Simulation summary

DFT-LDA run on V₃B₂ (P4/mbm, tetragonal) finished: density of states within about 0.2 eV of the Fermi level = 0.371 states/eV per atom
r2SCAN meta-GGA run on Fe₂Pt₅Ni₃ (C2/m, monoclinic) finished: density of states within about 0.2 eV of the Fermi level = 0.723 states/eV per atom, spin polarisation near the Fermi level = -53.68 %, largest spin moment on one atom = 3.245 μB
DFT (PBEsol) run on Co₃Ni (P6̄m2, hexagonal), +0.5% biaxial strain in the (0001) plane finished: density of states within about 0.2 eV of the Fermi level = 0.970 states/eV per atom, mean Fermi velocity = 3.028 10⁵ m/s, spin polarisation near the Fermi level = -67.48 %, largest spin moment on one atom = 1.692 μB
r2SCAN meta-GGA run on CsTcF6 (R-3m) (remark: doubtful: a missing or small moment may come from starting with too little spin, or none) finished: density of states within about 0.2 eV of the Fermi level = 2.011 states/eV per atom
BEEF-vdW run on TaRuCoAl (Pmmm, orthorhombic) finished: density of states within about 0.2 eV of the Fermi level = 0.569 states/eV per atom, mean Fermi velocity = 3.351 10⁵ m/s, spin polarisation near the Fermi level = 46.72 %, largest spin moment on one atom = 0.699 μB, magnetocrystalline anisotropy (positive for an easy axis) = 0.084 meV/atom, magnetocrystalline anisotropy per volume (positive for an easy axis) = 0.988 MJ/m³
TM run on Mo₄Nb (I4/m, tetragonal), on the lattice of Mo4Cr finished: density of states within about 0.2 eV of the Fermi level = 0.500 states/eV per atom
TPSS run on Hf₄InC₂Sb (P6̄m2, hexagonal), at 7.5 GPa (remark: doubtful: the average over energy may be far from the value at the Fermi level itself, and can even change the other way) finished: density of states within about 0.2 eV of the Fermi level = 0.324 states/eV per atom
HSE06 hybrid DFT run on BaMg₂Ge₂ (I4/mmm, tetragonal) finished: density of states within about 0.2 eV of the Fermi level = 0.172 states/eV per atom
DFT (PBEsol) run on MgSiB₄ (P6/mmm, hexagonal) finished: density of states within about 0.2 eV of the Fermi level = 0.155 states/eV per atom
r2SCAN meta-GGA run on hcp Cu finished: density of states within about 0.2 eV of the Fermi level = 0.309 states/eV per atom, mean Fermi velocity = 10.08 10⁵ m/s
HSE06 hybrid DFT run on Lu₅BiTe₄ (Immm, orthorhombic), on the lattice of Lu5BiSe4 (remark: doubtful) finished: density of states within about 0.2 eV of the Fermi level = 0.343 states/eV per atom
SG4 run on MgYAg₂ (P4/mmm, tetragonal) finished: density of states within about 0.2 eV of the Fermi level = 0.596 states/eV per atom, mean Fermi velocity = 5.578 10⁵ m/s